DFT results

Compound, Space group, Case, Theory, Total magnetization of the cell [Bohr magnetons], Maximum local spin moment [Bohr magnetons]
Ni3PtO6, #146, "Au atom occupying a Ni lattice site (site 3 of 3), 1 in 12", DFT (r2SCAN), 1, 1.656